Computed values

[HSE] CaC2(001) (space group I4/mmm, #139), 15.8 Å film: calculated energy gap = 2.88 eV